## rutile TiO2 (space group P42/mnm), Tc on Ti's site, charge -2, spin 3/2, about Cs symmetry, nucleus: Ti with 6 O at 2.00 to 2.03 Å, 3.58 Å from the atom with the most spin
DD-PBE0 on HSE06 geometries results
remark: hardly checked against measurements for such a metal; this charge is never the stable one; much of the isotropic part may be the PAW potential's error; the orbital term is left out, and may be large
isotropic hyperfine parameter a for ⁴⁷Ti: 6.82 MHz